First-principles data

- wurtzite AlN in P63mc, Ga on Al's site next to interstitial N, charge +2, spin 1/2, about C1 symmetry, nucleus: N with 1 N at 1.18 Å and 1 Al at 1.94 Å, part of the defect and with the most spin: HSE06 principal component of A(¹⁴N) with the smallest absolute value -11.1 MHz, intermediate-magnitude principal value of the ¹⁴N hyperfine tensor -14.2 MHz, largest-magnitude principal value of the ¹⁴N hyperfine tensor 85.1 MHz, core-polarization contribution to the ¹⁴N isotropic hyperfine coupling constant -33.0 MHz
- wurtzite GaN, (Mn_Ga + F_N) complex, charge -1, spin 5/2, about C1 symmetry, nucleus: N with 3 Ga at 1.89 to 1.92 Å and 1 Mn at 2.09 Å, 2.09 Å from the atom with the most spin: HSE06 principal component of A(¹⁴N) with the smallest absolute value 1.37 MHz, intermediate-magnitude principal value of the ¹⁴N hyperfine tensor 1.56 MHz, largest-magnitude principal value of the ¹⁴N hyperfine tensor 2.77 MHz, core-polarization contribution to the ¹⁴N isotropic hyperfine coupling constant -0.35 MHz